{"compound": "amorphous InGaZnO4", "system": "O atom (bonded to 3 In and 1 Ga; 3.37 Å from the defect) at an O vacancy holding two H (charge +2; as one H on metal and a hydroxyl; the missing O was bonded to 1 In and 2 Ga; nearest metals Ga at 1.9 Å, Ga at 2.1 Å, In at 2.3 Å, Zn at 2.9 Å and Zn at 3.1 Å)", "method": "LAK on r2SCAN geometries", "remark": "such values missed their lab check; a learned potential made the glass; includes a lasting rearrangement of the glass", "quadrupole coupling C_Q of ¹⁷O [MHz]": 2.34}